{"formula": "uncovered (111) face of copper", "case": "Ru atom (bonded to 8 C, and to Cu of the surface) of intact adsorbed RuCpEt(CO)2, at a coverage of 1.14/nm²", "xc": "r²SCAN+rVV10", "shortest bond length Ru-C [Å]": 1.97, "longest bond length Ru-C [Å]": 2.38, "bond length Ru-Cu (to the surface) [Å]": 3.01, "height above the adsorbate-free surface's top heavy atom [Å]": 2.6}